Calculated properties

r²SCAN run on MoSiC2 in P3m1, ε_biax = +3% in the (10-10) plane finished: calculated E_g = 0.00 eV
AM05 run on NbTa in P4/mmm finished: calculated E_g = 0.00 eV
HSE run on InAl2As3 in P3m1 finished: calculated E_g = 1.60 eV
RPBE run on 4H-Au, ε_[0001] = +1.5%, uniaxial finished: calculated E_g = 0.00 eV; vs measured: unstrained Au (Fm-3m): band gap 0 eV (a metal, no gap)
r2SCAN+D3(BJ) run on B2NAs in Pmm2, with the lattice vectors of B2NP finished: calculated E_g = 0.00 eV
GGA-PBEsol run on δ-SbNi3 finished: calculated E_g = 0.00 eV
r2SCAN+rVV10 run on YCd3 in Fm-3m, at 3 GPa finished: calculated E_g = 0.00 eV
GGA-PBEsol run on ReCoCuPb in F-43m, with the lattice vectors of MnCoCuPb finished: calculated E_g = 0.00 eV
HSE run on pyrite-type PtAs2 finished: calculated E_g = 0.51 eV; vs measured: band gap 0.5 eV (ceramic, thermal gap, approximate, resistivity vs temperature)
HSE06@PBE run on GaAl2InO6 in R3 finished: calculated E_g = 4.94 eV
HSE run on MgCd3Te4 in Cc finished: calculated E_g = 1.96 eV
GW (G0W0 from PBE) run on CuAu-ordered GaAlN2 finished: calculated E_g = 4.06 eV
GW (G0W0 from LDA) run on CsPbBr2Cl in P4/mmm, ε_biax = +1.6% in the (100) plane finished: calculated E_g = 2.84 eV; vs measured: unstrained CsPbBr2Cl (phase not stated): band gap 2.57 eV (polycrystal)
LDA run on LaY in R3m, (0001) in-plane biaxial strain of -1.5%, no out-of-plane cell relaxation finished: calculated E_g = 0.00 eV; vs measured: unstrained LaY (phase not stated): band gap 0 eV (a metal, no gap)
HSE06@PBE run on HfSi3O8 in Cmmm finished: calculated E_g = 5.38 eV
WC run on cubic GaN finished: calculated E_g = 1.48 eV; vs measured: band gap 3.3 eV (zincblende, 0 K, direct)